First-principles data

According to r²SCAN+rVV10, a 5-layer stack of BN in Ab Ca Ab Bc Ca stacking (bottom-up stacking notation, uppercase anions) (remark: not checked against measurements) has a mean electrostatic potential at layer 5's atoms minus layer 4's (from the bottom) of 94.0 mV and an electron transfer upward from layer 4 to layer 5 of -2.94 ×10¹² cm⁻². At the r²SCAN+rVV10 level, a 5 ML film of MoSe2 with layer sequence (AbA)(BcB)(CaC)(AbA)(BcB) (bottom-up stacking notation, uppercase anions) (remark: not checked against measurements) shows a mean electrostatic potential at layer 5's atoms minus layer 4's (from the bottom) of -55.7 mV and an electron transfer upward from layer 4 to layer 5 of 1.57 ×10¹² cm⁻². According to r²SCAN+rVV10, a 5-layer stack of WSe2 in AbA CaC AbA BcB CbC stacking (bottom-up stacking notation, uppercase anions) (remark: not checked against measurements) has a mean electrostatic potential at layer 5's atoms minus layer 4's (from the bottom) of -8.0 mV and an electron transfer upward from layer 4 to layer 5 of 0.08 ×10¹² cm⁻². At the r²SCAN+rVV10 level, a 5-layer stack of MoS2 in AbA BcB CbC AcA CbC stacking (sites lettered from the bottom, anions in capitals) (remark: not checked against measurements) shows a mean electrostatic potential at layer 5's atoms minus layer 4's (from the bottom) of -61.8 mV and an electron transfer upward from layer 4 to layer 5 of 1.81 ×10¹² cm⁻². According to r²SCAN+rVV10, a stack of 5 WS2 monolayers arranged as AbA BcB AbA CaC AbA (bottom-up stacking notation, uppercase anions) (remark: not checked against measurements) has a mean electrostatic potential at layer 5's atoms minus layer 4's (from the bottom) of -60.5 mV and an electron transfer upward from layer 4 to layer 5 of 1.73 ×10¹² cm⁻². At the r²SCAN+rVV10 level, a 5-layer stack of GaS in AbbA BccB CaaC AbbA BccB stacking (bottom-up stacking notation, uppercase anions) (remark: not checked against measurements) shows a mean electrostatic potential at layer 5's atoms minus layer 4's (from the bottom) of -16.6 mV and an electron transfer upward from layer 4 to layer 5 of 0.53 ×10¹² cm⁻².